Computed values

CuIn₃Sb₂Te₂ [P4̄m2] (uniaxially strained by -3% along [100]) was studied in rev-vdW-DF2 (remark: doubtful: the cell isn't fully relaxed), where its energy relative to the unstrained structure equals 3.925 meV atom⁻¹ and its uniaxial normal stress (compression negative) equals -1.357 GPa. CsCl-type rhodium aluminide was studied in hybrid DFT (HSE06), where its average volume per atom equals 13.1 Å^3/atom. FeGaGe [F4̄3m] was studied in hybrid DFT (HSE06) (remark: doubtful: a missing or small moment may come from starting with too little spin, or none), where its ΔHf equals 0.59 eV per atom. Within DFT-PBEsol, TiSi₄C₅ [Imm2] is found to have a ΔHf of -0.17 eV per atom. Within DFT (r2SCAN), La2CuNiSb2 [P-6m2] is found to have a density of states within about 0.2 eV of the Fermi energy of 0.773 states/eV per atom, an intraband plasma frequency ωp (isotropic average) of 2.246 eV, a bare in-plane plasma frequency ωp,ab of 2.557 eV, a c-axis unscreened plasma energy of 1.434 eV, a directionally averaged resistivity–mean free path product of 22.75 10⁻¹⁶ Ω m² and a basal-plane ρλ of 18.22 10⁻¹⁶ Ω m². Within hybrid DFT (HSE06), SnPbHf₂O₆ [R3m] (remark: doubtful: it includes the strain energy of another functional's geometry) is found to have a ΔH_mix relative to PbHfO₃ (R3c) and SnHfO₃ (R3c) of 1.421 meV atom⁻¹. LaMg [Cmcm] (same cell size and shape as LaIn) was studied in hybrid DFT (HSE06) (remark: without LO-TO splitting), where its maximum zone-center phonon frequency (no LO-TO splitting) equals 267 1/cm. CdGePAs [I2₁2₁2₁] was studied in DFT (r2SCAN), where its ΔHf equals -0.16 eV per atom. Within hybrid DFT (HSE06), In₂Ga₂AsSb₃ [P4̄m2] (same cell size and shape as In₂Al₂AsSb₃) is found to have a calculated energy gap of 0.23 eV. InGa₃Te₂Se₂ [R3m] was studied in r2SCAN+D4, where its average volume per atom equals 28.7 Å^3/atom. Within r2SCAN+D3(BJ), Hf2TiSe3S3 [P1] is found to have a theoretical density of 5.971 g cm⁻³, a ⟨dNN⟩ of 2.508 angstrom, a lattice parameter a of 6.265 angstrom, a unit cell dimension b of 6.273 angstrom, a unit-cell edge length c of 7.000 angstrom and a mean separation ⟨d⟩ between selenium and its 3 closest neighbors of 2.631 angstrom. Within DFT (r2SCAN), Na₂Zn₂GeSn [P6̄m2] is found to have a lowest zone-centre optic mode frequency (negative when imaginary) of -46.34 1/cm.